- Zr35Ti36MnAl36 (space group R-3m): DFT-r2SCAN (remark: the magnetic order is undecided) maximum magnetic moment on an individual atom 3.93 Bohr magnetons, μ_0M_s 0.02 T, absolute spin polarisation at the Fermi level 0.00 %
- Re3Fe (space group I4/mmm): DFT-r2SCAN maximum magnetic moment on an individual atom 2.41 Bohr magnetons, μ_0M_s 0.00 T, absolute spin polarisation at the Fermi level 0.00 %, magnetic energy difference ΔE = E_other − E_FM (lowest-energy other order) -29 meV per magnetic atom
- Sr4Sn11TaO16 (space group P1): DFT-r2SCAN maximum magnetic moment on an individual atom 0.16 Bohr magnetons, μ_0M_s 0.00 T, magnetic energy difference ΔE = E_other − E_FM (lowest-energy other order) -2.7 meV per magnetic atom
- Ag8Al7NbO16 (space group P-3m1): DFT-r2SCAN (remark: the magnetic order is undecided) maximum magnetic moment on an individual atom 0.45 Bohr magnetons, μ_0M_s 0.04 T, absolute spin polarisation at the Fermi level 49 %, magnetic energy difference ΔE = E_other − E_FM (lowest-energy other order) -5 meV per magnetic atom
- Fe4GeAs3 (space group Pm): DFT-r2SCAN maximum magnetic moment on an individual atom 2.14 Bohr magnetons, μ_0M_s 0.00 T, absolute spin polarisation at the Fermi level 0.00 %, magnetic energy difference ΔE = E_other − E_FM (lowest-energy other order) -68 meV per magnetic atom
- Cr2C (space group Pnnm): DFT-r2SCAN maximum magnetic moment on an individual atom 1.89 Bohr magnetons, μ_0M_s 0.00 T, absolute spin polarisation at the Fermi level 0.00 %, magnetic energy difference ΔE = E_other − E_FM (lowest-energy other order) -76 meV per magnetic atom
- Ca2CrWO6 (space group P21/c): r2SCAN+U maximum magnetic moment on an individual atom 2.36 Bohr magnetons, μ_0M_s 0.00 T, magnetic energy difference ΔE = E_other − E_FM (lowest-energy other order) -32 meV per magnetic atom
- Ba8Sr23RuO32 (space group Pmmm): DFT-r2SCAN maximum magnetic moment on an individual atom 2.30 Bohr magnetons, μ_0M_s 0.00 T, magnetic energy difference ΔE = E_other − E_FM (lowest-energy other order) -4 meV per magnetic atom
- SmCrTeO6 (space group P-31c): r2SCAN+U (remark: 4f moments left out) maximum magnetic moment on an individual atom 2.43 Bohr magnetons, μ_0M_s 0.00 T, magnetic energy difference ΔE = E_other − E_FM (lowest-energy other order) -5 meV per magnetic atom
- Pb27Ti2WO33 (space group P1): r2SCAN+rVV10 (remark: the magnetic order is undecided) maximum magnetic moment on an individual atom 0.28 Bohr magnetons, μ_0M_s 0.01 T, absolute spin polarisation at the Fermi level 3 %
- TiV (space group P21/m): DFT-r2SCAN maximum magnetic moment on an individual atom 1.95 Bohr magnetons, μ_0M_s 0.00 T, absolute spin polarisation at the Fermi level 0.00 %
- Sr2RuNbO6 (space group I4/m): DFT-r2SCAN maximum magnetic moment on an individual atom 0.63 Bohr magnetons, μ_0M_s 0.09 T, absolute spin polarisation at the Fermi level 100 %, magnetic energy difference ΔE = E_other − E_FM (lowest-energy other order) 40 meV per magnetic atom